First-principles data

Crystal	Symmetry	System	Method	Remark	EA [eV]
ordered Cd$_{0.2}$Hg$_{0.4}$Zn$_{0.4}$S	R3m	(11$\bar{2}$0) slab, film thickness 8.0 Å	HSE06 hybrid DFT	-	4.14
Ag1 Bi1 F2 S1	Cmcm	(110) slab, film thickness 11.0 Å	WC	-	3.35
Ba2 Cu2 O3	-	thin (100)-oriented layer, slab thickness of about 13 Å, indexed in the ordered cell, Ba atoms nearest the surface replaced with Pb	SG4	-	3.41
Br3 Cs1 Pd1	C2/m	(010) slab, film thickness 16.1 Å	HSE06 hybrid DFT	-	4.34
S4 Se2 Sn3	-	neutral missing tin atom in a sheet, 36-atom supercell	HSE12	doubtful	4.79
Hf2 N2 Se1	Immm	(010) slab, film thickness 12.3 Å	r2SCAN meta-GGA	-	2.90
La2 Mg1 O4	Cmce	(110) slab, film thickness 7.5 Å	r2SCAN meta-GGA	-	1.20
In2Al2S3Se	-	sheet	DFT-LDA	doubtful	4.29
Bi4 Sb2 Se1 Te8	Cm	nanosheet, 2 ML	sX-LDA	doubtful	4.83
Rb2Cd2OSe2	C2/m	(010) surface, 4.3 Å film	r2SCAN meta-GGA	-	1.28
N6 Sc1 Y5	C2/m	(010) slab, film thickness 15.3 Å	r2SCAN meta-GGA	-	2.17
In2Ga3P2Sb3	Cm	(010) surface, 6.4 Å film	PBEsol+D3(BJ)	-	4.56